crystal, symmetry, system, functional, remark, result
Si4SeS, P-1, -, BEEF-vdW, doubtful: the gap is so narrow that the bands may be inverted, me* 0.33 m_e
rhombohedral Sc-Ir-Cu-Zn compound Sc4IrCu2Zn (10-10), R-3m, 4.0 Å film, rev-vdW-DF2, -, density of electronic states g(E) within roughly 0.2 eV on either side of the Fermi level 1.009 states/eV per atom
In5AlAs3Sb3, Amm2, "(010) surface, 8.6 Å film", HSE06, doubtful: it includes the strain energy of another functional's geometry, surface energy γ 0.3 J/m²
monoclinic Ag2Zn2TeO6 (010), C2/m, 4.6 Å film, HSE06, -, valence band maximum below the vacuum level 6.1 eV
CrB-type VB, Cmcm, "(100) surface, 6.0 Å film", PBEsol, -, WF 4.3 eV
cubic Nb-Mn-Fe-Al compound NbMnFeAl, F-43m, "vanadium substitutional on niobium, 1 in 8", r2SCAN, doubtful, unit-cell edge length a 6.129 Å; mean distance between the dopant and its 8 nearest neighbours 2.600 Å; change in average atomic volume -0.721 %
orthorhombic Nb-Ir compound Nb5Ir7, Pmm2, "neutral vacancy on the niobium sublattice (site 1 of 3), 24-atom cell, Ir-rich", r2SCAN, -, ΔEf 1.2 eV
Al2SnI6, R3, -, HSE06+D3, -, mean atomic volume 43 Å³ per atom
trigonal In5AlP5Sb, P3m1, "neutral phosphorus-on-indium antisite (site 1 of 5), 48-atom cell", B3PW91, -, computed largest energy gap near the Fermi level 0.561 eV; computed gap between the highest occupied and lowest unoccupied levels 0.561 eV
orthorhombic Ca-Cd-Bi compound Ca2CdBi2 (100), Cmc2_1, 4.7 Å film, HSE03+SOC, -, valence band maximum below the vacuum level 4.2 eV
orthorhombic Sc2In3AlN6 (scandium indium aluminum nitride), Pmm2, "neutral vacancy on the scandium sublattice (site 2 of 2), 48-atom cell", r2SCAN, "doubtful: the moment doesn't fit the electron count, so bands are partly filled on this k-mesh", net μ_spin per cell 2.392 Bohr magnetons; max. atomic spin moment ms 0.325 Bohr magnetons
β-BiTaO4, -, "chromium substitutional on bismuth (site 1 of 2), 1 in 4", r2SCAN+rVV10, -, energy of substitution -1.4 eV
tetragonal Hf2Pt2InSb (hafnium platinum indium antimonide), I-42d, -, PBEsol, -, softest optical mode frequency at q = 0 (negative if unstable) 96.59 1/cm
orthorhombic MoSTe, Pmmn, "two-dimensional crystal, 2 layers", MACE-MPA-0+D3(BJ) (machine-learned potential), -, energy of cleavage 0.6 J/m²
monoclinic ZrSn3Se8 (zirconium tin selenide), P2/m, "two-dimensional crystal, 1 layer", rVV10, doubtful: the gap is so narrow that the bands may be crossed or inverted, computed VBM–CBM gap 0.1 eV
tetragonal Ta-W compound Ta3W2, I4/mmm, "neutral tantalum-on-tungsten antisite, 25-atom cell, W-rich", HSE06, doubtful: it includes the strain energy of another functional's geometry, ΔEf 0.4 eV